crystal, symmetry, theory, cell volume per atom [A^3/atom]
Al2HfZn3, No. 123, MS1, 15.9
TaNb2B6, R-3m, rev-vdW-DF2, 9.2